Calculated properties

interstitial H near the interface of SiO2 on Si0.75Ge0.25(110) strained to Si, 4.3 Å into the amorphous SiO2 from interface 1, bonded to 1 Si at charge +1, bonded to 1 Si at charge -1 / HSE06 (remark: one site in one model; one charge is only metastable; its rebonding leaves an atom further out short of a bond; this method missed its lab check; includes rebonding) / mass-weighted displacement ΔQ between the charge states (+1/0) 6.2 amu^½ Å
α-Al2O3 [R-3c], Te on O's site, net spin 1 μB at charge +3 and 0 μB at charge +2, in a metastable form at charge +2 / r2SCAN (remark: one charge is never the lowest (negative U)) / mass-weighted displacement ΔQ between the charge states (+3/+2) 3.04 amu^½ Å / largest displacement of an atom between the charge states (+3/+2) 0.22 Å
zirconium(IV) silicate [I4_1/amd], missing oxygen atom (VO), N↑ − N↓ equivalent to 0 μB at q = 0 and 1 μB at q = -1 / HSE06 / mass-weighted displacement ΔQ between the charge states (0/-1) 1.70 amu^½ Å / largest displacement of an atom between the charge states (0/-1) 0.13 Å
carbon [Fd-3m], chlorine substitutional (ClC), N↑ − N↓ equivalent to 2 μB at q = +1 and 3 μB at q = 0 / r2SCAN (remark: the spin is unsure) / mass-weighted displacement ΔQ between the charge states (+1/0) 1.30 amu^½ Å / largest displacement of an atom between the charge states (+1/0) 0.14 Å
cubic yttrium sesquioxide [Ia-3], yttrium-site copper (CuY), Y site with 6 O ligands, mean bond length 2.28 Å, net spin moment 2 μB when the charge is +2 and 1 μB when it is +1 / DD-r2SCAN (remark: the same atoms are lower as another defect) / mass-weighted displacement ΔQ between the charge states (+2/+1) 2.63 amu^½ Å / largest displacement of an atom between the charge states (+2/+1) 0.16 Å
HfO2 [Pca21], Mg on Hf's site, net spin 0 μB at charge 0 and 1 μB at charge -1 / HSE06 (remark: one charge is never the lowest (negative U)) / mass-weighted displacement ΔQ between the charge states (0/-1) 5.87 amu^½ Å / largest displacement of an atom between the charge states (0/-1) 0.94 Å
hafnium zirconate [Pc], hafnium-site chromium (CrHf), N↑ − N↓ equivalent to 1 μB at q = +1 and 2 μB at q = 0 / DD-r2SCAN / mass-weighted displacement ΔQ between the charge states (+1/0) 3.15 amu^½ Å / largest displacement of an atom between the charge states (+1/0) 0.30 Å
zinc-blende aluminium arsenide [F-43m], aluminum-site titanium (TiAl), N↑ − N↓ equivalent to 0 μB at q = +1 and 1 μB at q = 0 / r2SCAN / mass-weighted displacement ΔQ between the charge states (+1/0) 1.23 amu^½ Å / largest displacement of an atom between the charge states (+1/0) 0.05 Å
tetragonal SrTiO3 [I4/mcm], Os on Ti's site, net spin 3 μB at charge +1 and 2 μB at charge 0 / HISS (remark: depends on the cell's size; may include a distortion of the host itself) / mass-weighted displacement ΔQ between the charge states (+1/0) 1.43 amu^½ Å / largest displacement of an atom between the charge states (+1/0) 0.08 Å
O vacancy near the amorphous La2O3/amorphous HfO2 interface, at a depth of 2.2 Å in amorphous HfO2 from interface 2, 4-fold coordinated by Hf / HSE06 (remark: one site in one model; the defect moves or rebonds away from this site; not converged with the cell's size; a lower structure may be missing; this method missed its lab check; includes rebonding) / mass-weighted displacement ΔQ between the charge states (+2/0) 23.7 amu^½ Å
c-elemental silicon, arsenic substitutional paired with a platinum substitutional (AsSi–PtSi), N↑ − N↓ equivalent to 1 μB at q = 0 and 2 μB at q = -1 / r2SCAN (remark: the spin is unsure; one charge would lose its carrier to a band) / mass-weighted displacement ΔQ between the charge states (0/-1) 1.44 amu^½ Å / largest displacement of an atom between the charge states (0/-1) 0.08 Å
beta-Si3N4 [P63/m], vacancy of Si next to interstitial H, net spin 0 μB at charge +1 and 1 μB at charge 0, in a metastable form at charge 0 / DD-r2SCAN (remark: the same atoms are lower as another defect) / mass-weighted displacement ΔQ between the charge states (+1/0) 1.65 amu^½ Å / largest displacement of an atom between the charge states (+1/0) 0.31 Å
bixbyite In2O3 [Ia-3], vacancy of In next to interstitial F, on the In site with 6 O neighbours at a mean 2.19 Å, net spin 2 μB at charge 0 and 1 μB at charge -1 / DD-r2SCAN (remark: the same atoms are lower as another defect; one charge is never the lowest (negative U)) / mass-weighted displacement ΔQ between the charge states (0/-1) 3.87 amu^½ Å / largest displacement of an atom between the charge states (0/-1) 0.43 Å
cubic boron monoarsenide [F-43m], boron-site nickel (NiB), N↑ − N↓ equivalent to 2 μB at q = -1 and 1 μB at q = -2 / HSE06 / mass-weighted displacement ΔQ between the charge states (-1/-2) 1.80 amu^½ Å / largest displacement of an atom between the charge states (-1/-2) 0.12 Å
a Ga vacancy near the interface of Al2O3 on Ga-terminated GaAs(001), 6.1 Å into the GaAs from interface 1, the upper cation-terminated (001) face of GaAs against Al2O3, at a site bonded to 4 As / HSE06 (remark: one site in one model; the defect moves or rebonds away from this site; not converged with the cell's size; this method missed its lab check; includes rebonding) / mass-weighted displacement ΔQ between the charge states (+1/-2) 22.3 amu^½ Å
V_Ga close to the coherent In0.5Ga0.5As/InP(001) heterointerface, In0.5Ga0.5As strained to InP, 5.2-Å depth into In0.5Ga0.5As relative to interface 1, bonded to 4 As atoms / HSE06 (remark: one site in one model; one charge is only metastable; the defect moves or rebonds away from this site; not converged with the cell's size; this method missed its lab check; includes rebonding) / mass-weighted displacement ΔQ between the charge states (+1/-3) 23.0 amu^½ Å
N on O's site near the interface of amorphous Al2O3 on amorphous InGa3Zn2O8, 0.7 Å into the amorphous Al2O3 from interface 1, at a site bonded to 3 Al / HSE06 (remark: one site in one model; includes a wider rearrangement of the stack; not converged with the cell's size; an unsure charge correction; this method missed its lab check; includes rebonding) / mass-weighted displacement ΔQ between the charge states (+4/+1) 27.6 amu^½ Å
rutile tin(IV) oxide [P4_2/mnm], tin-site gallium (GaSn), N↑ − N↓ equivalent to 1 μB at q = 0 and 0 μB at q = -1 / HISS / mass-weighted displacement ΔQ between the charge states (0/-1) 3.41 amu^½ Å / largest displacement of an atom between the charge states (0/-1) 0.23 Å
As vacancy near the pseudomorphic In0.5Al0.5As/In0.5Ga0.5As(001) interface, depth in In0.5Al0.5As = 2.2 Å relative to interface 1, first-shell neighbours 2×Al, 2×In / HSE06 (remark: one site in one model; one charge is only metastable; the defect moves or rebonds away from this site; not converged with the cell's size; this method missed its lab check; includes rebonding) / mass-weighted displacement ΔQ between the charge states (-1/-3) 18.7 amu^½ Å
indium gallium zinc oxide [P2/m], indium-site hafnium paired with a missing gallium atom (HfIn–VGa), ordered cation arrangement, at the In site with 6 O nearest neighbours, mean distance 2.19 Å, net magnetization 1 μB in charge state -1 and 0 μB in charge state -2 / DD-r2SCAN / mass-weighted displacement ΔQ between the charge states (-1/-2) 3.88 amu^½ Å / largest displacement of an atom between the charge states (-1/-2) 0.20 Å
α-quartz silicon(IV) oxide [P3_221], oxygen divacancy (VO–VO), total magnetic moment 1 μB for q = +1 and 0 μB for q = 0, metastable configuration at q = +1 / DD-r2SCAN (remark: one charge is never the lowest (negative U)) / mass-weighted displacement ΔQ between the charge states (+1/0) 2.63 amu^½ Å / largest displacement of an atom between the charge states (+1/0) 0.27 Å
hexagonal gallium mononitride, gallium-site manganese paired with gallium-site tin (MnGa–SnGa), N↑ − N↓ equivalent to 4 μB at q = +1 and 5 μB at q = 0 / DD-r2SCAN / mass-weighted displacement ΔQ between the charge states (+1/0) 1.38 amu^½ Å / largest displacement of an atom between the charge states (+1/0) 0.16 Å
4H-carborundum [P6_3mc], silicon-site germanium paired with a missing carbon atom (GeSi–VC), hk configuration, Si(h) and C(k) sites, total magnetic moment 1 μ_B for q = -1 and 0 μ_B for q = -2 / HISS / mass-weighted displacement ΔQ between the charge states (-1/-2) 3.08 amu^½ Å / largest displacement of an atom between the charge states (-1/-2) 0.42 Å
near-interfacial O_i defect in an a-Al2O3/a-InGaZnO4 stack, position 6.0 Å into a-InGaZnO4 from interface 2, 2 O nearest neighbours at charge +2, 1 Ga + 3 In + 1 Zn nearest neighbours at charge -2 / HSE06 (remark: one site in one model; includes a wider rearrangement of the stack; the defect moves or rebonds away from this site; not converged with the cell's size; this method missed its lab check; includes rebonding) / mass-weighted displacement ΔQ between the charge states (+2/0) 27.6 amu^½ Å
As vacancy near the pseudomorphic Al0.25Ga0.75As/GaAs(001) interface, 6.4-Å depth into GaAs relative to interface 1, bonded to 4 Ga atoms / HSE06 (remark: one site in one model; one charge is only metastable; this method missed its lab check) / mass-weighted displacement ΔQ between the charge states (+3/+1) 14.6 amu^½ Å
wurtzite ZnO [P63mc], C on O's site, net spin 1 μB at charge +3 and 0 μB at charge +2, in a metastable form at charge +3 / r2SCAN (remark: one charge is never the lowest (negative U)) / mass-weighted displacement ΔQ between the charge states (+3/+2) 6.14 amu^½ Å / largest displacement of an atom between the charge states (+3/+2) 0.41 Å
wurtzite aluminium nitride [P6_3mc], aluminum-site gold (AuAl), N↑ − N↓ equivalent to 2 μB at q = +2 and 3 μB at q = +1 / DD-r2SCAN / mass-weighted displacement ΔQ between the charge states (+2/+1) 3.36 amu^½ Å / largest displacement of an atom between the charge states (+2/+1) 0.26 Å
monoclinic zirconium(IV) oxide [P2_1/c], oxygen-site arsenic (AsO), 3-fold Zr-coordinated O site, mean distance 2.09 Å, total magnetic moment 1 μB for q = +6 and 0 μB for q = +5, metastable configuration for q = +5 / DD-r2SCAN (remark: it has rearranged away from the named sites; one charge is never the lowest (negative U); an unsure charge correction) / mass-weighted displacement ΔQ between the charge states (+6/+5) 3.74 amu^½ Å / largest displacement of an atom between the charge states (+6/+5) 0.38 Å
interstitial O near SiO2 on Si-strained Si0.5Ge0.5(001), interface 2, 0.9 Å into the Si0.5Ge0.5, charge-dependent bonding: 1 Ge + 1 Si (q = 0), 2 Si (q = -2) / HSE06 (remark: one site in one model; one charge is only metastable; its rebonding leaves an atom further out short of a bond; its depth differs with its charge; this method missed its lab check; includes rebonding) / mass-weighted displacement ΔQ between the charge states (0/-2) 19.6 amu^½ Å
zinc-blende ZnSe [F-43m], As on Se's site, net spin 0 μB at charge +1 and 1 μB at charge 0 / DD-r2SCAN / mass-weighted displacement ΔQ between the charge states (+1/0) 12.82 amu^½ Å / largest displacement of an atom between the charge states (+1/0) 0.77 Å
monoclinic gallium sesquioxide, oxygen-site nitrogen paired with a missing gallium atom (NO–VGa), 4 O around the Ga site (mean 1.84 Å) and 3 Ga around the O site (mean 1.87 Å), M = 1 μ_B for charge -1, 0 μ_B for charge -2, charge -2 in its metastable form / r2SCAN (remark: one charge is never the lowest (negative U)) / mass-weighted displacement ΔQ between the charge states (-1/-2) 4.74 amu^½ Å / largest displacement of an atom between the charge states (-1/-2) 0.49 Å
argutite (germanium(IV) oxide), oxygen-site nitrogen (NO), total magnetic moment 0 μB for q = +5 and 1 μB for q = +4, metastable configuration at q = +5 / HISS (remark: it has rearranged away from the named sites; the same atoms are lower as another defect; an unsure charge correction) / mass-weighted displacement ΔQ between the charge states (+5/+4) 2.73 amu^½ Å / largest displacement of an atom between the charge states (+5/+4) 0.27 Å